{"formula": "TiVGe", "sg": "P-62m", "xc": "PET-OMat-S (machine-learned potential)", "lowest q = 0 optical phonon frequency ν_opt (minus sign if imaginary) [cm^-1]": 131.5}